First-principles data

isolated neutral V–Pt atom pair, lowest state found, φ defined by V(r) = (Z_1Z_2e²/4πε_0r)φ(r) | scalar-relativistic r2SCAN (remark: not checked against measurements) | V(r)/[Z₁Z₂e²/(4πε₀r)] at a separation of 0.3 Å 0.116 | V(r)/[Z₁Z₂e²/(4πε₀r)] at a separation of 0.35 Å 0.0902 | V(r)/[Z₁Z₂e²/(4πε₀r)] at a separation of 0.4 Å 0.0703 | V(r)/[Z₁Z₂e²/(4πε₀r)] at a separation of 0.45 Å 0.0555 | V(r)/[Z₁Z₂e²/(4πε₀r)] at a separation of 0.5 Å 0.0445 | V(r)/[Z₁Z₂e²/(4πε₀r)] at a separation of 0.6 Å 0.0293